Simulation summary

* fluorinated wurtzite ZnO(0001), with 5.6 bridging F per nm², recoil ejection of F from the surface, kick along the outward normal to the F atom, which has 3 F-Zn bonds to the surface and lies 0.01 Å below the highest atom, 1.08 nm² cell at 0 K: r2SCAN molecular dynamics (remark: not checked against measurements; the fragment may still share charge with the slab where its flight was stopped; not converged with the k-mesh) energy threshold for recoil-induced ejection (E_thr) 5.39 eV, threshold recoil energy as a multiple of the removal energy without relaxation 0.99